DFT results

Crystal; Symmetry; Method; Remark; Electron effective mass m* [m_e]
CuNbF₆; Fm3̄m, cubic; DFT-LDA; -; 2.99
Al₂SnSi₃O₁₁; P1, triclinic; r²SCAN+D3(BJ); -; 0.71
LiTiPdGa; F-43m; DFT (PBEsol); -; 2.42
K₂PBr₅; C2, monoclinic; rMS-RPBEl; doubtful; 1.25
Hf₂Sn₃S₁₀; P3̄m1, trigonal; optPBE-vdW; -; 0.51
In₄GaP₂As₃; R3m, rhombohedral; HSE06 hybrid DFT; -; 0.05
LaBiO₂Te; I4mm, tetragonal; SCAN+rVV10; -; 0.18
Mg₂Cd₂Zn₂SeS₅; P1, triclinic; r2SCAN meta-GGA; -; 0.21